{"compound": "unsaturated bond on a Si atom bonded to three N atoms, close to the interface of Si₃N₄ on the polar faces of Al₀.₂₅Ga₀.₇₅N", "system": "5.1 Å into the amorphous Si3N4 from interface 2, the N face, (000-1), of Al0.25Ga0.75N against Si3N4, total charge 0, reaction: among the atoms of Si-H + NH3, a step that breaks Si-H, Si-H and N-H and forms Si-H, Si-H and H-N", "method": "r2SCAN", "remark": "one path at one site in one model; not checked against measurements", "initial-state energy relative to the isolated neutral passivated site and gas-phase NH₃ [eV]": 0.53, "relative energy of the final state (zero = neutral passivated site alone + NH₃ gas) [eV]": 0.53}
{"compound": "Ge dangling bond back-bonded to two Ge and one O near the GeO₂/Ge(001) interface", "system": "0.9 Å into the Ge from interface 1, total charge 0, reaction: Ge-H + NH3 → Ge-NH2 + H2", "method": "r2SCAN", "remark": "one path at one site in one model; the bonds that change differ from those named; an end point may not be fully relaxed; may include a change elsewhere in the stack; the path dips below its start; not checked against measurements", "initial-state energy relative to the isolated neutral passivated site and gas-phase NH₃ [eV]": 0.47}
{"compound": "unsaturated bond on a Ga atom bonded to three N atoms, close to the interface of SiO₂ on the polar faces of Al₀.₂₅Ga₀.₇₅N", "system": "0.6 Å into the Al0.25Ga0.75N from interface 1, the metal face, (0001), of Al0.25Ga0.75N against SiO2, total charge 0, reaction: among the atoms of Ga-H + NH3, a step that breaks Ga-H, Ga-O and N-H and forms Al-N, Al-H, Ga-O and H-H", "method": "r2SCAN+rVV10", "remark": "one path at one site in one model; the H2 is bound to the site; not checked against measurements", "initial-state energy relative to the isolated neutral passivated site and gas-phase NH₃ [eV]": -2.02, "relative energy of the final state (zero = neutral passivated site alone + NH₃ gas) [eV]": -0.88}